Calculated properties

rhombohedral ZnGaInO4 (space group R3m), point defect Ta_In, 1/4 substitution by HSE06 -> calculated widest gap in the density of states around EF 2.635 eV, calculated energy separation between the highest filled and lowest empty states 0.000 eV; vs experiment: undoped ZnGaInO4 (R-3m): band gap = 3.5 eV (single crystal)
Mg3ZnGa4 (space group P-1), neutral O interstitial, 32-atom cell by r2SCAN -> D(E) averaged from about 0.4 eV below to about 0.4 eV above EF 0.306 states/eV per atom
hexagonal Zn3Co2Sr (space group P6/mmm), neutral point defect v_Co, 36-atom supercell by r2SCAN (remark: doubtful: the moment doesn't fit the electron count, so bands are partly filled on this k-mesh) -> M_tot per cell 2.295 μ_B, maximum site-projected spin moment 1.750 μ_B
tetragonal BiIn2Sb (space group P4mm) by OFR2 -> volume 29.0 Å3/atom
tetragonal PtSr2NSb (space group P4/mmm), neutral point defect v_N, 30-atom supercell by HSEsol -> D(E) averaged from about 0.4 eV below to about 0.4 eV above EF 0.271 states/eV per atom
monoclinic NbTi4HfN6 (space group Pm), neutral point defect B_i, 24-atom supercell by r2SCAN -> largest host-atom relaxation distance 0.448 Å
tetragonal AlPd5Ta (space group P4/mmm), point defect Zr_Ta, 1/4 substitution by PBEsol -> D(E) averaged from about 0.4 eV below to about 0.4 eV above EF 0.228 states/eV per atom
monoclinic PdPt5Te12 (space group C2/m), point defect Cl_Te (site 1 of 4), 1/24 substitution by r²SCAN+D3(BJ) -> D(E) averaged from about 0.4 eV below to about 0.4 eV above EF 0.350 states/eV per atom
monoclinic Sr6N2OF3 (space group C2/m) by PBEsol -> θD^el 336.1 K
TaW3S7Te (space group P3m1), neutral S vacancy (site 7 of 7), 36-atom cell, from the pure elements by rVV10 -> E_form 2.99 eV
tetragonal V2TiSb (space group P4_2/mmc) by PBEsol -> D(E) averaged from about 0.4 eV below to about 0.4 eV above EF 1.181 states/eV per atom
Zr2WSi2 (space group P4/mbm), neutral Si vacancy, 30-atom cell by r2SCAN -> D(E) averaged from about 0.4 eV below to about 0.4 eV above EF 0.420 states/eV per atom
monoclinic In5P3Sb2 (space group C2) by PET-OMAD-S (machine-learned potential) -> min. optical phonon freq. at Γ (imag. as negative) 53.02 cm⁻¹
tetragonal CuPd2Fe (space group I4/mmm), (100)-oriented surface, t_film = 3.9 Å by HISS -> calculated bandgap energy 0.00 eV
rhombohedral Al4Cu2Ag (space group R-3m), (10-11)-oriented surface, t_film = 12.0 Å by LDA -> calculated bandgap energy 0.00 eV
BaYMn4P4 (space group P4/mmm), neutral P vacancy (4-fold site), 40-atom cell by r2SCAN -> avg. 1NN radial relaxation around the defect (+ outward, − inward) 0.002 Å, largest host-atom relaxation distance 0.066 Å